compound, space group, system, theory, mean radial shift ⟨Δr⟩ of the defect's first neighbours (negative if inward) [Å], max. displacement of host atoms [Å]
In2GaAlN4, "P3m1, #156", "neutral aluminum vacancy (VAl), 32-atom host supercell", GGA-PBE, 0.336, 0.336
Ga3PAs2, "P3m1, #156", "neutral gallium vacancy (VGa) (site 6 of 6), 36-atom host supercell", GGA-PBE, -0.260, 0.298
Zn2SSe, "P3m1, #156", "neutral sulfur vacancy (VS) (site 1 of 2), 32-atom host supercell", GGA-PBE, -0.074, 0.771
sulvanite-type Cu3TaSe4, -, "neutral copper vacancy (VCu), 32-atom host supercell", r²SCAN, 0.016, 0.049
hawleyite (CdS), -, "neutral cadmium vacancy (VCd), 32-atom host supercell", GGA-PBEsol, -0.138, 0.138
HfTi2NbN4, "P-1, #2", "neutral titanium-on-niobium antisite (TiNb), 32-atom host supercell", r²SCAN, -0.064, 0.070
WCrB8, "C2/m, #12", "neutral boron vacancy (VB) (site 2 of 4), 30-atom host supercell", GGA-PBEsol, -0.042, 0.086
Al4N3P, P3m1, "neutral N vacancy (site 1 of 3), 32-atom cell", GGA-PBEsol, -0.115, 0.462
GaAl3O6, "R3, #146", "neutral aluminum vacancy (VAl) (site 1 of 3), 40-atom host supercell", GGA-PBE, 0.166, 0.198
Ga2Al2N3As, P3m1, "neutral Ga vacancy (next to 4 N), 32-atom cell", GGA-PBE, 0.006, 0.799
Al2SbP, P-4m2, "neutral Al-on-Sb antisite, 32-atom cell", GGA-PBE, -0.059, 0.183
WMoS2Te2, "P3m1, #156", "neutral tungsten-on-molybdenum antisite (WMo) (next to 6 S), 36-atom host supercell", PBE+D3(BJ), -0.006, 0.010
TaWSe2Te2, P3m1, "neutral Se vacancy (next to 3 W), 24-atom cell", rev-vdW-DF2, -0.095, 0.114
NbW2, "I4/mmm, #139", "neutral niobium vacancy (VNb), 27-atom host supercell", GGA-PBE, -0.029, 0.032
LiPt, "P-6m2, #187", "neutral platinum vacancy (VPt), 36-atom host supercell", GGA-PBE, -0.033, 0.068
Sb4SeTe5, "P1, #1", "neutral antimony vacancy (VSb) (site 3 of 4), 30-atom host supercell", GGA-PBE, -0.004, 0.182
InGaSSe, "P-3m1, #164", "neutral indium-on-gallium antisite (InGa), 32-atom host supercell", PBE+D3(BJ), 0.137, 0.190
Zn2SiO4, I-42d, "neutral Zn vacancy, 28-atom cell", GGA-PBEsol, 0.100, 0.116
MgAg, "R-3m, #166", "neutral magnesium vacancy (VMg), 32-atom host supercell", DFT-LDA, -0.045, 0.085
WSiC2, "R3m, #160", "neutral silicon vacancy (VSi), 28-atom host supercell", GGA-PBEsol, 0.279, 0.303
Li3Ag, "Fm-3m, #225", "neutral lithium-on-silver antisite (LiAg), 32-atom host supercell", r²SCAN, 0.080, 0.080
Mg2ZrTiS6, "R3, #146", "neutral magnesium-on-zirconium antisite (MgZr), 40-atom host supercell", GGA-PBE, 0.026, 0.132
Mg3CdZn2O6, "P1, #1", "neutral oxygen vacancy (VO) (site 1 of 6), 24-atom host supercell", GGA-PBEsol, -0.042, 0.228
Sb2SeTe2, "P1, #1", "neutral tellurium-on-antimony antisite (TeSb) (site 1 of 4), 30-atom host supercell", PBE+D3(BJ), 0.021, 0.086